B1 RbF, +2% uniaxial strain parallel to [001]
functional: PBEsol+D3(BJ)
remark: doubtful
hole effective mass (harmonic mean over directions): 2.433 m_0

Hg3SeTe2 [C2]
functional: PET-OMAD-S (machine-learned potential)
formation energy: -0.13 eV per atom